First-principles data

According to HSE06 on r2SCAN geometries, an O atom (bonded to 2 In, 1 Ga and 1 Zn; 2.67 Å from the defect) at interstitial H (charge -1; as H on metal; nearest metals Zn at 1.7 Å, Zn at 1.8 Å, In at 2.2 Å, Zn at 2.5 Å and In at 3.2 Å) in amorphous InGaZnO4 (remark: such values missed their lab check; a learned potential made the glass; usually not the lowest form at this charge) has a ¹⁷O quadrupolar coupling constant C_Q of 1.57 MHz.